Calculated properties

Calculations on a Ga vacancy near the interface of Al2O3 on GaN(0001) (depth 1.6 Å in GaN, interface 2 = N-polar (0001̄) GaN meeting Al₂O₃, 4 N nearest neighbours) with TASK (remark: one site in one model; the same calculation in HSE06 missed its lab check) yield a -1/-2 trap level above the GaN valence band edge of 1.44 eV.
Calculations on an N dangling bond (backed by three Ga) near the interface of SiO2 on GaN(1-100) (1.0 Å into the GaN from interface 1) with TASK (remark: one site in one model; the same calculation in HSE06 failed its lab check on Si and SiC) yield a 0/-1 trap level above the GaN valence band edge of 0.87 eV.